At the HSE06+SOC level, holes in Ag2InAlSe4 (I-4) shows a highest power factor over relaxation time (with a coefficient of at least 100 microvolt per K, 300 K) of 11 ×10¹⁰ W/(m K² s). At the HSE06+SOC level, electrons as charge carriers in β-zinc tetraborate shows a Seebeck coefficient at 600 K (doping 1e+18 per cm³) of -534 μV/K, a Seebeck coefficient at 600 K (doping 1e+19 per cm³) of -337 μV/K, a Seebeck coefficient at 600 K (doping 1e+20 per cm³) of -156 μV/K and a Seebeck coefficient at 600 K (doping 1e+21 per cm³) of -55 μV/K.